First-principles data

According to HSE06, SnAgSb in P4/nmm has a volume of 25 Å³/atom.

According to r²SCAN, 2H-barium nickelate (-2% uniaxial strain along [0001]) has a lowest optical phonon at the zone centre (negative if imaginary) of 52.50 cm⁻¹.

At the HISS level, kesterite Ag2ZnSiS4 (remark: without LO-TO splitting) shows a top optical phonon of 523 cm-1.

At the MACE-MPA-0 (machine-learned potential) level, Al2BPAs2 in P3m1 (-1% biaxial strain in the (0001) plane) shows a volume of 19 Å³/atom.

According to r²SCAN, Ag3Al5 in P-6m2 (remark: doubtful) has a density of states within about 0.2 eV of the Fermi level of 0.318 states/eV per atom.

At the r²SCAN level, Heusler LuCu2In in Fm-3m, No. 225 shows a density of states within about 0.2 eV of the Fermi level of 0.316 states/eV per atom, a mean Fermi velocity of 7.496 10⁵ m/s, a Drude plasma energy (mean over directions) of 5.339 eV and a resistivity times mean free path, ρλ (mean over directions) of 13.39 10⁻¹⁶ Ω m².

At the PBEsol level, KNaCaSn in F-43m, No. 216 shows a mean electron mass of 0.23 m_e.

According to LDA, BaRhAsO6 in P312, No. 149 (remark: doubtful: the cell isn't fully relaxed) has a largest spin moment on one atom of 0.964 μB.